Computed values

- plumbic oxide (space group Pnma, No. 62), cadmium replacing lead (Cd$_{Pb}$), 12.5% Cd-doped: LDA density of states within about 0.4 eV of the Fermi level 0.784 states/eV per atom
- Y$_2$Pt$_2$Sn (space group P4/mbm, No. 127): PBEsol density of states within about 0.4 eV of the Fermi level 0.523 states/eV per atom